Computed values

Q: What does DFT-r2SCAN give for ZnBaAsF (space group P4/nmm, No. 129) (on the lattice of SrZnAsF)?
A: The computed E_gap is 0.55 eV.

Q: What does HSE12+SOC give for ordered SrInP0.5As0.5 (space group P-6m2, No. 187)?
A: The computed E_gap is 0.00 eV.

Task: estimate the DFT-HSE06 result for AlGaInYP4 (space group Pm, No. 6).
Answer: computed E_gap 1.80 eV

Q: What does DFT (LDA) give for Ga2In2BNP4 (space group Cm, No. 8)?
A: The computed E_gap is 0.00 eV.

Q: What does HISS give for lead aluminum niobium oxide (Pb2AlNbO6) (space group Fm-3m, No. 225)?
A: The computed E_gap is 4.21 eV.

Q: What does GW (G0W0 from PBE) give for BeZnS2 (space group P-4m2) (at 1.5 GPa)?
A: The computed E_gap is 4.23 eV.

Task: estimate the r2SCAN+rVV10 result for cobalt tin germanide (Co3Sn2Ge2) (space group Immm, No. 71).
Answer: computed E_gap 0.00 eV

Task: estimate the DFT-HSE06 result for lanthanum cobalt hydride (LaCoH6) (space group R-3m, No. 166) (-1.5% biaxial strain in the (0001) plane).
Answer: computed E_gap 3.10 eV

Task: estimate the DFT-HSE06 result for NaCuC2 (space group P4/mmm) (-0.5% uniaxial strain along [100]).
Answer: computed E_gap 2.01 eV

Task: estimate the CAM-B3LYP result for beryllium magnesium telluride (BeMg3Te4) (space group Cm, No. 8) (-1.5% uniaxial strain along [010]).
Answer: computed E_gap 5.91 eV

Q: What does DFT-HSE06 give for ordered HfSn0.5Ge0.5O4 (space group Cmmm, No. 65)?
A: The computed E_gap is 3.71 eV.

Task: estimate the MS1 result for titanium tungsten oxide (Ti6WO12) (space group R-3, No. 148).
Answer: computed E_gap 0.00 eV

Task: estimate the DFT-HSE06 result for tetragonal zirconium dioxide (+2% uniaxial strain along [100]).
Answer: computed E_gap 5.62 eV
As measured, unstrained ZrO2 (tetragonal, P42/nmc) has a band gap of 5.8 eV.

Task: estimate the PBEsol+D3(BJ) result for Al4GaBN6 (space group Cm, No. 8).
Answer: computed E_gap 3.69 eV

Task: estimate the DFT-HSE06 result for tin cadmium selenide (SnCd4Se5) (space group I-4, No. 82) (+3% biaxial strain in the (001) plane, other dimensions held).
Answer: computed E_gap 1.82 eV

Task: estimate the DFT-HSE06 result for Au2RbPTe4 (space group I222, No. 23).
Answer: computed E_gap 1.31 eV

Q: What does TPSS give for NaLiV2S4 (space group P-3m1)?
A: The computed E_gap is 0.49 eV.

Task: estimate the GW (G0W0 from PBEsol) result for ferroelectric LiTaO3 (space group R3c) (-0.8% biaxial strain in the (10-10) plane).
Answer: computed E_gap 5.56 eV
Experiment gives unstrained LiTaO3 (R3c) a band gap of 4.7 eV.

Q: What does DFT-HSE06 give for gold gallium selenide (AuGaSe2) (space group P42/m, No. 84)?
A: The computed E_gap is 3.37 eV.

Q: What does DFT-r2SCAN give for hafnium tungsten titanium nitride (HfWTiN3) (space group P-3m1, No. 164) (on the lattice of HfZrTiN3)?
A: The computed E_gap is 0.00 eV.

Q: What does HLE17 give for theta-aluminum oxide (+2% biaxial strain in the (001) plane)?
A: The computed E_gap is 5.37 eV.
When unstrained Al2O3 (θ, C2/m) is measured, the band gap is 7.4 eV.

Task: estimate the DFT (LDA) result for the Ru-Co-Al compound RuCoAl2 (space group Cmmm, No. 65).
Answer: computed E_gap 0.00 eV

Task: estimate the DFT-PBEsol result for HfNb3C4 (space group Pm-3m).
Answer: computed E_gap 0.00 eV

Q: What does HSEsol give for titanium tin carbide (TiSn3C4) (space group R3m, No. 160)?
A: The computed E_gap is 1.61 eV.